compound; space group; case; method; remark; result
NbSi4Ti; C2/m, No. 12; neutral Ti vacancy defect (Vac_Ti), 36-atom cell; hybrid DFT (HSE06); -; density of electronic states g(E) within roughly 0.4 eV on either side of the Fermi level 0.245 states/eV per atom
CGeSi5Sn; P222, No. 16; -; PET-OMAD-S (machine-learned potential); doubtful: the cell and its end members may not have kept one structure; mixing energy relative to SnGe2Si5 and SnC2Si5 in the P-42m structure 51.37 meV per atom
Ca3NTl; Pm-3m, No. 221; Pb at the Ca position (Pb_Ca), 1 in 24; hybrid DFT (HSE06); -; density of electronic states g(E) within roughly 0.4 eV on either side of the Fermi level 0.526 states/eV per atom
S8Sc6Zr; Fm-3m, No. 225; -; MS0; -; density of electronic states g(E) within roughly 0.4 eV on either side of the Fermi level 0.470 states/eV per atom
Tl2Sn2S3; C2/c; Ge substituting for Sn, 1 in 8; DFT (r2SCAN); -; energy of substitution 0.48 eV
ZrTe2; P63mc; sheet, 3 layers; r2SCAN+D3(BJ); -; calculated VBM–CBM gap 0.00 eV
HfIrCuAl; F-43m; (110) surface, 8.8 Å film; hybrid DFT (HSE06); doubtful: it includes the strain energy of another functional's geometry; E_surf 1.79 J/m2
GeInTe; R-3m, No. 166; -; rVV10; -; volume 32.7 Å3/atom